Simulation summary

Formula	Case	Theory	Remark	Segregation energy from the film's middle (negative if favorable) [eV per Y]
unsupported 6-cation-layer Hf0.5Zr0.5O2 (101) slab cleaved from the tetragonal P42/nmc phase	indexed on a 3.6 × 3.6 × 5.2 Å cell, Hf and Zr in alternate planes, with 2 H2O taken up on each face, doped with 2 Y for Hf and 1 O vacancy per 45 Å² cell, dopants in the outermost cation layer at the face with the higher vacuum level before doping	r2SCAN+rVV10	this method missed its lab check	-0.454